Calculated properties

1. AgAu (Pmma, #51): rev-vdW-DF2 (remark: doubtful: it includes the strain energy of another functional's geometry) heat of formation -0.06 eV per atom; vs experiment: Ag0.5Au0.5 (alloy, Fm-3m): formation enthalpy -0.95 kcal/mol (solid solution)
2. Mg₄SnTe₅ (Imm2, #44): r²SCAN heat of formation -0.82 eV per atom
3. Ge₂Ni₂RhSc₃Si (Amm2, #38): LAK (remark: doubtful: it includes the strain energy of another functional's geometry) heat of formation -0.83 eV per atom
4. Au2Cu3Al2 (C2/m): PET-OMAD-S (machine-learned potential) heat of formation -0.23 eV per atom
5. Co₃SiTa₂ (P6₃/mmc, #194): MACE-MPA-0 (machine-learned potential) heat of formation -0.50 eV per atom
6. PdPt₄Ru (P4/mmm, #123): optB88-vdW (remark: doubtful: it includes the strain energy of another functional's geometry) heat of formation -0.01 eV per atom
7. KLiCd3O4 (Cm): GGA-PBEsol heat of formation -1.25 eV per atom
8. ZrW2MoN2 (P4mm): r²SCAN heat of formation -0.19 eV per atom
9. Al3GaP3Sb (Amm2): GGA-PBEsol heat of formation -0.38 eV per atom
10. yttrium monosilicide (Cmcm, #63): GGA-PBEsol heat of formation -0.90 eV per atom
11. Al₁₈Ni₃TaTi₂ (C2, #5): SevenNet-l3i5 (machine-learned potential) (remark: doubtful: it relaxed to a cell whose proportions differ from the given one's by over 8%) heat of formation -0.31 eV per atom
12. GeO₈Sr₆ (Fm3̄m, #225): HSE heat of formation -2.54 eV per atom
13. zircon lutetium orthovanadate: GGA-PBEsol heat of formation -3.07 eV per atom
14. NiPdRu₂Sn₄Ta₄ (I4̄, #82): optB88-vdW (remark: doubtful: it includes the strain energy of another functional's geometry) heat of formation -0.16 eV per atom
15. Au₃In₃S₃Se₂Te (Cm, #8): GGA-PBEsol heat of formation -0.20 eV per atom
16. Zr2PdGa (P4/mmm): PET-OMat-S (machine-learned potential) heat of formation -0.57 eV per atom